Calculations on Sn4PtTe10 [P-3m1] with rev-vdW-DF2 yield a calculated band gap of 0.00 eV.
With r2SCAN meta-GGA, we obtain for ordered In0.75Sc0.25N [P3m1] a calculated band gap of 0.92 eV.
Calculations on Ta3V8W [R3m] (-1.2% isotropic strain within the (0001) plane) with LAK yield a calculated band gap of 0.00 eV.
Calculations on Ti4CN2 [I4/mmm] with r2SCAN meta-GGA yield a calculated band gap of 0.00 eV.
Calculations on RuIr2NbO8 [Cmm2] (+0.5% isotropic strain within the (001) plane) with DFT (PBEsol) yield a calculated band gap of 0.00 eV.
Calculations on ordered AlP0.25As0.75 [Pmm2] with GW (G0W0@PBE) yield a calculated band gap of 1.95 eV.
With HSE06@PBE, we obtain for zinc-blende ZnS [F-43m] (+2% uniaxial strain along [111], other dimensions held) a calculated band gap of 3.25 eV. Experiment gives unstrained ZnS (sphalerite, F-43m) a band gap of 3.6 eV.
With PBE0@PBE, we obtain for InGaPAs [Cm] (-0.75% uniaxial strain along [010]) a calculated band gap of 1.76 eV.
Calculations on TiO2 [P6_222] (+2% isotropic strain within the (10-10) plane) with GLLB-SC yield a calculated band gap of 5.61 eV. In experiments on unstrained TiO2 (phase not stated), the band gap is 3.0 eV (bulk).
With HSE06 hybrid DFT, we obtain for wurtzite CdS a calculated band gap of 2.27 eV. Experiment gives CdS (P63mc) a band gap of 2.4 eV (greenockite).
Calculations on marcasite FeS2 [Pnnm] (+1% isotropic strain within the (001) plane) with GW (G0W0@PBEsol) (remark: doubtful: the step to a band edge, which was taken from another method's bands, may not hold here) yield a calculated band gap of 0.75 eV.
With rev-vdW-DF2, we obtain for ordered WS0.75SeTe0.25 [P3m1] (at 2 gigapascals) a calculated band gap of 0.50 eV.